DFT results

## Ag$_2$P$_2$TeS$_5$ (No. 8)
DFT-PBE results
crystal density: 3.600 g/cm³
average nearest-neighbor distance: 2.199 angstrom
unit cell dimension a: 11.08 angstrom
unit cell dimension b: 7.534 angstrom
c lattice constant: 7.824 angstrom
conventional unit cell angle β: 127.0 degrees

## Y4O4TeSe (Cmmm)
DFT-PBE results
crystal density: 5.567 g/cm³
average nearest-neighbor distance: 2.467 angstrom
unit cell dimension a: 5.501 angstrom
unit cell dimension b: 12.34 angstrom
c lattice constant: 5.501 angstrom
average distance between Te and its 22 nearest neighbours: 3.648 angstrom

## YInGa$_2$Al$_2$N$_6$ (No. 8)
DFT-PBEsol results
crystal density: 5.236 g/cm³
average nearest-neighbor distance: 1.946 angstrom
unit cell dimension a: 12.23 angstrom
unit cell dimension b: 3.306 angstrom
c lattice constant: 7.832 angstrom
conventional unit cell angle β: 105.5 degrees

## La4HfTi3O14 (R-3m)
DFT-PBEsol results
crystal density: 6.415 g/cm³
average nearest-neighbor distance: 2.063 angstrom
unit cell dimension a: 7.392 angstrom
c lattice constant: 18.08 angstrom
average distance between Hf and its 6 nearest neighbours: 2.073 angstrom
average distance between Ti and its 6 nearest neighbours: 1.985 angstrom

## YScAl$_3$N$_5$ (No. 44)
DFT-PBEsol results
crystal density: 4.589 g/cm³
average nearest-neighbor distance: 2.081 angstrom
unit cell dimension a: 3.029 angstrom
unit cell dimension b: 4.468 angstrom
c lattice constant: 15.23 angstrom
average distance between Sc and its 6 nearest neighbours: 2.187 angstrom

## HfZrV$_2$S$_8$ (No. 1)
DFT-PBEsol results
crystal density: 4.985 g/cm³
average nearest-neighbor distance: 2.393 angstrom
unit cell dimension a: 5.847 angstrom
unit cell dimension b: 5.849 angstrom
c lattice constant: 6.120 angstrom
average distance between Hf and its 7 nearest neighbours: 2.569 angstrom

## HfGeO$_4$ (No. 11)
DFT (LDA) results
crystal density: 7.979 g/cm³
average nearest-neighbor distance: 1.857 angstrom
unit cell dimension a: 5.702 angstrom
unit cell dimension b: 3.579 angstrom
c lattice constant: 6.945 angstrom
conventional unit cell angle β: 112.3 degrees

## Zr10AlGaSn6 (P-31m)
DFT (r2SCAN) results
crystal density: 7.390 g/cm³
average nearest-neighbor distance: 2.871 angstrom
unit cell dimension a: 8.703 angstrom
c lattice constant: 5.896 angstrom
average distance between Al and its 8 nearest neighbours: 2.805 angstrom
average distance between Ga and its 8 nearest neighbours: 2.794 angstrom

## In$_2$Ga$_2$AsP$_3$ (No. 42)
DFT-PBEsol results
crystal density: 4.789 g/cm³
average nearest-neighbor distance: 2.428 angstrom
unit cell dimension a: 8.039 angstrom
unit cell dimension b: 8.066 angstrom
c lattice constant: 11.48 angstrom
average distance between As and its 4 nearest neighbours: 2.528 angstrom

## Rb2Pb2Cl3IBr2 (Pmm2)
DFT-PBEsol results
crystal density: 4.148 g/cm³
average nearest-neighbor distance: 3.017 angstrom
unit cell dimension a: 5.561 angstrom
unit cell dimension b: 6.083 angstrom
c lattice constant: 11.58 angstrom
average distance between Rb and its 10 nearest neighbours: 3.985 angstrom

## TiSO (No. 65)
DFT-PBEsol results
crystal density: 3.802 g/cm³
average nearest-neighbor distance: 2.095 angstrom
unit cell dimension a: 6.546 angstrom
unit cell dimension b: 8.519 angstrom
c lattice constant: 3.005 angstrom
average distance between O and its 3 nearest neighbours: 1.977 angstrom

## SrCa$_3$Zn$_2$W$_2$O$_{12}$ (No. 1)
DFT (LDA) results
crystal density: 6.498 g/cm³
average nearest-neighbor distance: 2.011 angstrom
unit cell dimension a: 5.392 angstrom
unit cell dimension b: 5.553 angstrom
c lattice constant: 7.668 angstrom
average distance between Sr and its 8 nearest neighbours: 2.558 angstrom

## Cd3F2Br2Cl2 (Fmmm)
DFT-PBEsol results
crystal density: 3.985 g/cm³
average nearest-neighbor distance: 2.366 angstrom
unit cell dimension a: 8.465 angstrom
unit cell dimension b: 10.57 angstrom
c lattice constant: 11.29 angstrom
average distance between Br and its 3 nearest neighbours: 2.754 angstrom

## Zn$_4$SiGe$_3$N$_8$ (No. 1)
DFT (LDA) results
crystal density: 5.961 g/cm³
average nearest-neighbor distance: 1.852 angstrom
unit cell dimension a: 5.108 angstrom
unit cell dimension b: 5.354 angstrom
c lattice constant: 6.311 angstrom
average distance between Ge and its 4 nearest neighbours: 1.849 angstrom

## HfMn3Fe3Si5Ge (P1)
DFT-PBEsol results
remark: not the ground state
crystal density: 7.504 g/cm³
average nearest-neighbor distance: 2.411 angstrom
unit cell dimension a: 4.851 angstrom
unit cell dimension b: 4.872 angstrom
c lattice constant: 7.784 angstrom
average distance between Ge and its 6 nearest neighbours: 2.428 angstrom

## Rb$_2$SnBr$_4$Cl$_2$ (No. 139)
DFT-PBEsol results
crystal density: 3.942 g/cm³
average nearest-neighbor distance: 2.799 angstrom
unit cell dimension a: 7.442 angstrom
c lattice constant: 10.35 angstrom
mean shortest distance from Br to any other atom: 2.611 angstrom
mean shortest distance from Cl to any other atom: 2.457 angstrom

## Y$_4$Pt$_4$Sn$_3$Ge (No. 215)
DFT (r2SCAN) results
crystal density: 9.158 g/cm³
average nearest-neighbor distance: 2.834 angstrom
unit cell dimension a: 6.571 angstrom
average distance between Sn and its 4 nearest neighbours: 2.857 angstrom
average distance between Ge and its 4 nearest neighbours: 2.810 angstrom

## Ti2ZrTaGe4Si4 (C222)
DFT (r2SCAN) results
crystal density: 6.834 g/cm³
average nearest-neighbor distance: 2.595 angstrom
unit cell dimension a: 8.572 angstrom
unit cell dimension b: 8.760 angstrom
c lattice constant: 4.988 angstrom
average distance between Ta and its 10 nearest neighbours: 2.753 angstrom

## TiVCo6N2 (Fm-3m)
DFT-PBEsol results
crystal density: 7.790 g/cm³
average nearest-neighbor distance: 2.010 angstrom
unit cell dimension a: 7.427 angstrom
average distance between V and its 12 nearest neighbours: 2.626 angstrom
average distance between Ti and its 12 nearest neighbours: 2.626 angstrom

## Al$_4$PSbAs$_2$ (No. 82)
DFT-PBEsol results
crystal density: 3.594 g/cm³
average nearest-neighbor distance: 2.446 angstrom
unit cell dimension a: 5.750 angstrom
c lattice constant: 11.47 angstrom
average distance between As and its 4 nearest neighbours: 2.470 angstrom
average distance between Sb and its 4 nearest neighbours: 2.620 angstrom

## Mg$_2$Ga$_3$AlO$_8$ (No. 166)
DFT-PBEsol results
crystal density: 4.791 g/cm³
average nearest-neighbor distance: 1.954 angstrom
unit cell dimension a: 5.888 angstrom
c lattice constant: 14.30 angstrom
average distance between Mg and its 4 nearest neighbours: 1.967 angstrom

## rock-salt ZnO (Fm-3m)
DFT-PBE results
crystal density: 6.619 g/cm³
average distance between Zn and its 6 nearest neighbours: 2.169 angstrom
experiment: density = 6.91 g/cm³ (rock salt)

## V2CoNiSi8 (C2/m)
DFT-PBE results
crystal density: 4.358 g/cm³
average nearest-neighbor distance: 2.336 angstrom
unit cell dimension a: 14.88 angstrom
unit cell dimension b: 3.641 angstrom
c lattice constant: 6.312 angstrom
conventional unit cell angle β: 98.13 degrees

## Sn3PbSe2Te2 (I4/mmm)
DFT (LDA) results
crystal density: 7.149 g/cm³
average nearest-neighbor distance: 3.035 angstrom
unit cell dimension a: 6.097 angstrom
c lattice constant: 12.20 angstrom
average distance between Pb and its 6 nearest neighbours: 3.062 angstrom
average distance between Sn and its 6 nearest neighbours: 3.045 angstrom